m-hafnium oxide, H at an interstitial site complexed with substitutional Ta on the Hf site (H_{i}–Ta_{Hf}), net spin 0 μB at charge 0 and 1 μB at charge -1 | DFT-HSE06 (remark: such barriers missed their lab check, and real ones can be far lower) | classical barrier to electron trapping by the defect in charge state 0, from configuration-coordinate curves: 0.01 eV | Marcus barrier for electron capture in charge state 0: 0.01 eV